Computed values

At the r²SCAN+rVV10 level, a short-circuited Pt(001)/BaTiO3(001)/Pt(001) capacitor with a tetragonal P4mm film (16 cation planes thick, ending in TiO2 below and BaO above, fcc Pt strained to fit the film, abrupt single-domain model, polarized toward the top interface, at the interface that the polarization points away from) (remark: not checked against measurements) shows an areal density of contacts from the film's O to the electrode's Pt of 12.7 per nm², a shortest length of contacts from the film's O to the electrode's Pt of 2.10 Å, a mean length of contacts from the film's O to the electrode's Pt of 2.11 Å, an areal density of contacts from the film's Ti to the electrode's Pt of 25.4 per nm², a shortest length of contacts from the film's Ti to the electrode's Pt of 2.94 Å and a mean length of contacts from the film's Ti to the electrode's Pt of 2.94 Å.
According to r²SCAN+rVV10, a shorted capacitor of tetragonal (P4mm) PbTiO3 (001) between Pt(001) electrodes (25 cation planes thick, ending in TiO2, fcc Pt strained to fit the film, abrupt single-domain model, at the interface that the polarization points away from) (remark: not checked against measurements) has an areal density of contacts from the film's O to the electrode's Pt of 13.3 per nm², a shortest length of contacts from the film's O to the electrode's Pt of 2.07 Å, a mean length of contacts from the film's O to the electrode's Pt of 2.07 Å, an areal density of contacts from the film's Ti to the electrode's Pt of 26.6 per nm², a shortest length of contacts from the film's Ti to the electrode's Pt of 3.05 Å and a mean length of contacts from the film's Ti to the electrode's Pt of 3.05 Å.